DFT results

formula & symmetry & method & remark & DOS near E_F (about ±0.4 eV) [states/eV per atom] & near-E_F spin polarization [%] \\
\hline
Ni4ZnO8 & R-3m & PBEsol & not the ground state; doubtful: the average over energy may be far from the value at the Fermi level itself, and can even change the other way & 0.525 & 17.66 \\